Simulation summary

Ca$_4$SnP (P4/mmm, tetragonal)
functional: MACE-MPA-0 (machine-learned potential)
maximum zone-centre vibrational frequency of the computational cell: 188.7 cm-1

AgHTe (P2$_1$/m, monoclinic)
functional: r2SCAN50+SOC
remark: doubtful: it relaxed to a cell whose proportions differ from the given one's by over 8%
calculated energy band gap: 3.56 eV

beta-Ga2Se3 (Cc), +3% biaxial strain in the (010) plane
functional: PET-OMat-S (machine-learned potential)
strain-induced change in total energy: 10.17 meV atom⁻¹
average in-plane stress (σ$_{xx}$ + σ$_{yy}$)/2 (tensile > 0): 1.937 GPa

Cu$_3$SeF$_2$ (Immm, orthorhombic)
functional: r²SCAN
cell volume per atom: 13.6 Å3/atom

Pt$_2$Cu$_5$Ag (I4/mmm, tetragonal)
functional: PBEsol
remark: doubtful: the cell and its end members may not have kept one structure
formation energy referenced to the Pm$\bar{3}$m phases of PtCu$_3$ and PtAg$_3$: 44.89 meV atom⁻¹

delafossite CoPdO2 (R-3m)
functional: HSE06
formation energy from the elements: -1.09 eV atom⁻¹

Zr$_2$VB$_4$ (Immm, orthorhombic)
functional: r²SCAN
electronic DOS in a window of about ±0.2 eV centered on the Fermi energy: 0.414 states/eV per atom

ordered Mg$_{0.125}$Hg$_{0.25}$Zn$_{0.625}$Te (P3m1, trigonal)
functional: revTPSS
remark: doubtful: it includes the strain energy of another functional's geometry
formation energy from the elements: -0.34 eV atom⁻¹

beta′-MoO$_3$, ε$_{biax}$ = +1% in the (001) plane
functional: PBEsol
maximum distance from Mo to its first-shell neighbors: 2.220 Å
strain perpendicular to the (001) plane: 0.004 %

ordered ZrCuSiAs$_{0.5}$P$_{0.5}$ (P4mm, tetragonal)
functional: HSE06
cell volume per atom: 15.6 Å3/atom

Cr4Se5S3 (Cm)
functional: rVV10
formation energy from the elements: -0.53 eV atom⁻¹

Ni2B (P63/mmc)
functional: r²SCAN
electronic DOS in a window of about ±0.2 eV centered on the Fermi energy: 0.617 states/eV per atom